DFT results

Formula	Space group	Case	Theory	Remark	Result
Nb3WMo2	Imma	(001) surface, 13.6 Å film	HSE06	doubtful: it includes the strain energy of another functional's geometry	surface energy 3.01 J/m²
ordered HfTe0.25Se0.75	C2	-	PET-OMat-S (machine-learned potential)	-	shear modulus (Hill average) 68.86 GPa; Young's modulus (Hill average) 174.6 GPa; highest zone-centre vibration of the computed cell 223.4 cm⁻¹; energy of mixing from HfSe and HfTe in the I41md structure 38.00 meV/atom; Poisson's ratio (Hill average) 0.268; longitudinal speed of sound in a polycrystal 4.468 km/s